DFT results

Formula; Symmetry; Case; Functional; Remark; Result
Cu2P2Sn; P-3m1, No. 164; -; r2SCAN; -; "lattice constant a 3.823 Å; lattice constant c 6.623 Å; density 6.095 g/cm³; mean distance to the nearest neighbour 2.396 Å"
PF3 (phosphorus trifluoride); P6_3, No. 173; pressure: 2 GPa; MVS; doubtful; mean electron effective mass 1.97 m_e
As3Ga7P2Sb2; R3m, No. 160; at the lattice parameters of In7P2As3Sb2; HSE06; -; theoretical band gap 0.0 eV
Mn3Si4; I4/mmm; no spin; r2SCAN; -; density of states within about 0.4 eV of the Fermi level 0.623 states/eV per atom
Br6C18; Fdd2, No. 43; pressure: 1.5 GPa; evGW@r2SCAN; -; theoretical smallest direct gap 2.815 eV
Ba2NiP2; I4/mmm, No. 139; pressure: 3 GPa; AM05; -; theoretical band gap 0.0 eV
Au3In2Ni2Pd2; P-1, No. 2; P-1-ordered, unlike-pair fraction 43%; r2SCAN+rVV10; -; density of states within about 0.4 eV of the Fermi level 0.456 states/eV per atom
HgSSe2Te3Zn5; Pm, No. 6; -; TASK; -; mean electron effective mass 0.15 m_e